Calculated properties

[HSE06 at r²SCAN's lattice] zincblende ZnSe, complex of In replacing Zn and N replacing Se (In_Zn–N_Se), charge 0, C3v symmetry: N–Zn separation averaged over 3 neighbours of the defect's nitrogen atom (64-site supercell, single-k-point sampling) = 1.998 angstrom